Formula & Space group & Case & Functional & Density of states within about 0.4 eV of the Fermi energy [states/eV per atom] \\
\hline
monoclinic Y$_{3}$Zn$_{2}$Ga$_{4}$ & C2/m, no. 12 & Cd replacing Ga (next to 2 Ga and 1 Zn), substituted fraction x = 1/12 & HSE06 & 0.382 \\
tetragonal Zr$_{2}$Pd$_{9}$Zn & P4/mmm, no. 123 & Sc replacing Zr, substituted fraction x = 1/4 & mBEEF & 0.564 \\